Simulation summary

PBEsol on HSE06 geometries predicts that a V_O center in monoclinic ZrO2 (charge -1, spin 1/2, on the O site with 4 Zr at a mean 2.21 Å, about C1 symmetry, nucleus: Zr with 6 O at 2.10 to 2.29 Å, with the most spin) (remark: hardly checked against measurements for such a metal; the orbital term is left out, and may be large; the isotropic part lacks core polarization) has an anisotropic component (A∥ − A_iso)/2 of the ⁹¹Zr hyperfine tensor of -7.67 MHz.

r²SCAN on HSE06 geometries gives a vacancy of Hf next to a vacancy of O in HfZrO4 [Pc] (polar orthorhombic phase, Hf and Zr in alternate (001) planes, charge -1, spin 1/2, on the O site with 2 Hf and 1 Zr at a mean 2.11 Å, about C1 symmetry, nucleus: Zr with 7 O at 2.10 to 2.25 Å, 2.1 Å from the atom with the most spin) (remark: this charge is never the stable one; the isotropic part lacks core polarization; in a test radical the isotropic part was over 25% off the all-electron value) an anisotropic component (A∥ − A_iso)/2 of the ⁹¹Zr hyperfine tensor of -0.83 MHz.